First-principles data

Task: estimate the DFT (r2SCAN) result for a neutral Ta vacancy in alpha-Ta2C (space group P-3m1) (27-atom cell, C-rich) (remark: doubtful).
Answer: formation energy 4.16 eV

Task: estimate the DFT-PBEsol result for a (001)-oriented film of Sc2InN3 (around 10 Å thick, {110} surface in the parent cubic setting).
Answer: lattice constant a 3.215 Å, lattice constant b 4.531 Å, mean distance to the nearest neighbour 2.140 Å and height between the outermost atoms 8.064 Å

Task: estimate the PBE+D3(BJ) result for MoSe2 (space group P63/mmc) (at a (0001) biaxial strain of -2%).
Answer: theoretical widest gap near the Fermi level 0.783 eV and theoretical gap between filled and empty levels 0.783 eV
In experiments on MoSe2 (P63/mmc), the band gap is 1.1 eV (n-type).

Q: What does r2SCAN+rVV10 give for LiCoF4 (010) (space group P21/c) (film 4.8 angstroms in thickness) (remark: not the ground state)?
A: The largest spin moment on one atom is 2.945 μB.

Q: What does PET-MAD-S 1.6 (machine-learned potential) give for a neutral cadmium antisite on the magnesium site in Mg2CdZnO4 (space group P4/mmm) (32-site supercell, all Δμ = 0 relative to the elemental phases)?
A: The formation energy is 3.23 eV.

Task: estimate the hybrid DFT (HSE06) result for the (010) facet of sinoite (Si2N2O) (film 11.0 angstroms in thickness).
Answer: theoretical band gap 4.61 eV

Task: estimate the PBE+D3(BJ) result for the (010) surface of Cd3HgZnTe5 (space group Cm) (4.5 Å film).
Answer: theoretical band gap 1.91 eV

Q: What does hybrid DFT (HSE06) give for a 2D slab of BiSbSeTe2 (space group R3m) (2 ML)?
A: The theoretical band gap is 0.69 eV.

Q: What does DFT (LDA) give for Nb3W2Mo (11-20) (space group P3m1) (film 9.1 angstroms in thickness)?
A: The density of states within about 0.2 eV of the Fermi level is 0.886 states/eV per atom.

Task: estimate the PBE+D3 result for NaZn13 (space group Fm-3c).
Answer: density of states within about 0.4 eV of the Fermi level 0.156 states/eV per atom

Q: What does DFT-PBE give for Pt2Rh (0001) (space group P-3m1) (film 20.4 angstroms in thickness)?
A: The work function is 5.55 eV.

Task: estimate the DFT-PBE result for MoReNi4 (100) (space group C2/m) (film 3.8 angstroms in thickness).
Answer: work function 5.13 eV

Q: What does DFT (LDA) give for Ru2Al3 (001) (space group I4/mmm) (film 7.1 angstroms in thickness) (remark: doubtful: it includes the strain energy of another functional's geometry)?
A: The surface energy is 1.55 J/m².

Task: estimate the DFT (r2SCAN) result for ordered PbS0.6Se0.4 (010) (space group Immm) (film 6.1 angstroms in thickness).
Answer: ionization energy 4.58 eV

Task: estimate the DFT-PBE result for the (001) surface of high-temperature clinoenstatite (MgSiO3) (space group C2/c) (7.4 Å film).
Answer: mean distance to the nearest neighbour 1.696 Å, distance between the film's outermost nuclei 6.173 Å and shortest distance between two atoms 1.543 Å

Task: estimate the DFT-PBE result for the (0001) surface of Ag (space group R-3m) (4.9 Å film) (remark: doubtful: the k-mesh, or the interpolation on it, may be too coarse).
Answer: work function 4.44 eV
Measurements on Ag (phase not stated) find a work function of 4.43 eV (approximate, surface-state dependent, photoelectric effect).

Q: What does PET-OMat-S (machine-learned potential) give for a neutral missing barium atom in cubic BaZrO3 (space group Pm-3m) (40-site supercell, all Δμ = 0 relative to the elemental phases)?
A: The formation energy is 7.90 eV.

Q: What does DFT-PBEsol give for orthorhombic LaScO3 (001) (film 8.5 angstroms in thickness)?
A: The ionization energy is 5.71 eV.

Q: What does DFT (LDA) give for a 2D slab of MnPS3 (space group C2/m) (2 ML) (remark: not the ground state)?
A: The largest spin moment on one atom is 4.029 μB.

Task: estimate the DFT-PBE result for a sheet of NbHfSe2Te2 (space group P2/m) (2 layers).
Answer: theoretical band gap 0.00 eV

Task: estimate the SevenNet-0 (machine-learned potential) result for Mg3CoSi2O8 (space group Pmc21).
Answer: bulk modulus 113 GPa

Q: What does PBE+D3(BJ) give for the (0001) surface of A-type Lu2O3 (space group P-3m1) (17.2 Å film)?
A: The electron affinity is 2.72 eV.
As measured, Lu2O3 (Ia-3) has an electron affinity of 2 eV.

Q: What does DFT-PBE give for Cd2Hg2SeTe3 (11-20) (space group R3m) (film 6.9 angstroms in thickness)?
A: The theoretical smallest direct gap is 0.951 eV.

Q: What does PET-OMat-S (machine-learned potential) give for a neutral missing gallium atom (site 2 of 3) in In3Ga3As5Sb (space group P3m1) (36-site supercell, all Δμ = 0 relative to the elemental phases)?
A: The formation energy is 0.86 eV.